{"formula": "cubic Ba2BiTaO6", "case": "10 GPa", "xc": "DFT (PBEsol)", "volume [Å³/atom]": 14.8}
{"formula": "C10H7Sb3", "sg": "P-1", "xc": "rVV10", "lowest optical-branch frequency at the BZ center (negative for an imaginary mode) [cm⁻¹]": 22.31}
{"formula": "orthorhombic Cu2MnTiS4", "sg": "Fmm2", "xc": "DFT (PBEsol)", "K_0 [GPa]": 84}
{"formula": "tetragonal Nd2MnReSn2", "sg": "P-4m2", "case": "1.5 GPa", "xc": "DFT (PBEsol)", "volume change [%]": -2.177}